{"compound": "F2Ru3S5", "space_group": "Cmcm", "method": "r2SCAN+rVV10", "net magnetic moment [μB per atom]": 0.00}